Calculated properties

We ran r2SCAN+D3(BJ) on CBr3F3Ge (space group C2/m, no. 12) and found that its me* is 1.80 m₀.

We ran MS-PBEl on SnPb2TeO4Br2 (space group Amm2, no. 38) (biaxially strained by +2.4% in the (100) plane, cell otherwise fixed) and found that its computed band gap Eg is 1.64 eV.

We ran DFT (LDA) on BaIrIn2 (space group Cmcm, no. 63) (2 GPa) and found that its N(E) within ~0.2 eV of EF is 0.418 states/eV per atom.

When CoNi7 (space group Fm-3m, no. 225) (-1% isotropic strain within the (001) plane) is calculated with DFT (LDA), the total magnetic moment per atom is 0.73 Bohr magnetons per atom.

When AuCd2GaS4 (space group I-42m, no. 121) (lattice fixed to that of AgCd2GaS4) is calculated with DFT-PBEsol, the computed band gap Eg is 0.28 eV.

When LuOF (space group R-3m, no. 166) (lattice fixed to that of DyOF) is calculated with HISS, the computed lowest direct band-gap energy E_dir is 7.543 eV.

When HoSCl (space group Pmmn) (-0.75% uniaxial strain along [001]) is calculated with HSE06+D3(BJ), the highest spin magnetic moment among all atomic sites is 3.938 μ_B.

We ran DFT-r2SCAN on FeCoPd6 (space group P4/mmm) (at 5 GPa) and found that its computed band gap Eg is 0.00 eV.

When MgBeSi2As4 (space group I-4, no. 82) (-3% isotropic strain within the (001) plane) is calculated with DFT-HSE06, the me* is 0.31 m₀.

When MgAl2Se4 (space group P-42m, no. 111) (P222 site ordering) is calculated with DFT (LDA) (remark: doubtful: it includes the strain energy of another functional's geometry), the E − E(P-42m ordering) is 0.044 meV atom⁻¹.

When CsRbNbCl4Br2 (space group I-4m2) (+3% uniaxial strain along [001], other dimensions held) is calculated with DFT-PBEsol, the N(E) within ~0.2 eV of EF is 1.154 states/eV per atom, the strain energy is 1.211 meV atom⁻¹ and the axial stress under uniaxial loading (tensile positive) is 0.508 GPa.

When Sc4C2SbAs (space group P-6m2) (+0.5% biaxial strain in the (11-20) plane) is calculated with DFT-r2SCAN, the volume per atom is 17.4 Å^3/atom.

When Na2ThAs2 (space group P-3m1, no. 164) (lattice fixed to that of Na2ThP2) is calculated with DFT-HSE06, the elastic constant C33 is 91.41 GPa, the elastic constant C44 is 30.93 GPa, the Poisson's ratio νH in the Hill approximation is 0.289, the polycrystalline longitudinal sound velocity is 4.341 km/s, the polycrystalline transverse sound velocity is 2.365 km/s and the Debye temperature from elastic wave velocities is 270.6 K.

When Pb2LaTaO6 (space group R-3, no. 148) is calculated with SOGGA, the me* is 0.46 m₀.

We ran DFT-r2SCAN on URh5Al2 (space group I4/mmm) and found that its formation energy from the elements is -0.89 eV per atom.

When CaZn3In (space group I4mm, no. 107) (+2% isotropic strain within the (100) plane) is calculated with r2SCAN-L, the N(E) within ~0.2 eV of EF is 0.436 states/eV per atom.

We ran LAK on MoCu3Se4 (space group P-43m, no. 215) (remark: doubtful: it includes the strain energy of another functional's geometry) and found that its formation energy from the elements is -0.37 eV per atom.

We ran DFT (LDA) on Sc2In2Al3As7 (space group Cm, no. 8) (remark: doubtful: it includes the strain energy of another functional's geometry) and found that its formation energy from the elements is -0.48 eV per atom.

When W3VCrN5 (space group R3m, no. 160) (lattice fixed to that of Nb3VCrN5) is calculated with HISS, the N(E) within ~0.2 eV of EF is 0.350 states/eV per atom.

We ran PET-OMAD-S (machine-learned potential) on W5Ta (space group P4/mmm) (-2% biaxial strain in the (001) plane) and found that its strain energy is 17.20 meV atom⁻¹ and its mean in-plane stress (negative in compression) is -8.900 GPa.

We ran DFT-HSE06 on K2CaPbI6 (space group Fm-3m, no. 225) (lattice fixed to that of K2CaPbBr6) and found that its computed lowest direct band-gap energy E_dir is 3.820 eV, its reciprocal of the direction-averaged inverse hole effective mass is 0.902 m₀ and its median of the optical transition energies is 7.018 eV.

We ran MACE-MPA-0 (machine-learned potential) on TiVB6 (space group Cm, no. 8) and found that its modulus of rigidity (Hill average) is 198.9 GPa, its Hill-averaged Young's modulus is 480.7 GPa, its Poisson's ratio νH in the Hill approximation is 0.208, its polycrystalline longitudinal sound velocity is 11.40 km/s, its polycrystalline transverse sound velocity is 6.922 km/s and its Debye temperature from elastic wave velocities is 1130 K.

We ran DFT-r2SCAN on ZrTiMoO6 (space group Cm, no. 8) and found that its volume per atom is 10.6 Å^3/atom.

We ran DFT-HSE06 on BaCu2SnS4 (space group I222, no. 23) (4 GPa) and found that its computed lowest direct band-gap energy E_dir is 1.849 eV. Experimentally, BaCu2SnS4 (trigonal, P31) at ambient pressure has a band gap of 1.96 eV.